Computed values

* BeCN₂ (space group I-4m2, No. 119), under uniaxial strain of -2% in the [001] direction: DFT (PBEsol) ΔE vs. the undeformed cell 4.675 meV atom⁻¹, uniaxial stress (tension positive) -7.673 GPa
* TaVPt2 (space group P4/mmm): HSE06 hybrid DFT calculated bandgap 0.0 eV
* EuZn₃In (space group I4mm, No. 107): HSEsol net magnetization 1.4 μB/atom
* InAl₅P₄Bi₂ (space group P3m1, No. 156): rMS-RPBEl V/N 25 A^3/atom
* HfTaSeTe₃ (space group P1, No. 1): LAK electronic DOS in a window of about ±0.4 eV centered on the Fermi energy 0.455 states/eV per atom
* GaAlS₃ (space group R3c, No. 161): DFT (PBEsol) Debye temperature ΘD from the average sound velocity 447.5 K
* LaScPt₂Zn (space group I-4m2, No. 119), +3% biaxial strain parallel to (001), zero out-of-plane strain: DFT (PBEsol) electronic DOS in a window of about ±0.2 eV centered on the Fermi energy 0.749 states/eV per atom, ΔE vs. the undeformed cell 24.34 meV atom⁻¹, ⟨σ∥⟩ (tension positive) 5.987 GPa
* Ti3Te (space group Pm-3m): HSE06 hybrid DFT (remark: doubtful: it includes the strain energy of another functional's geometry) heat of formation -0.4 eV per atom